## Fe diffusion along the Σ7 (321)[-111] symmetric tilt grain boundary in fcc Al
RPBE results
remark: the same calculation in r2SCAN missed its lab check
relative energy of substitutional Fe, referenced to the most stable Fe state there: 0.42 eV
relative stability of the Fe interstitial/interstitialcy (energy above the lowest-energy Fe state there): 0.00 eV